With PBEsol, we obtain for corundum V2O3 in R-3c (+1.5% shear strain between [11-20] and [1-100]) a net magnetic moment of 0.44 μB per atom. With r2SCAN, we obtain for MnCoNi6 in P4/mmm a net magnetic moment of 1.24 μB per atom.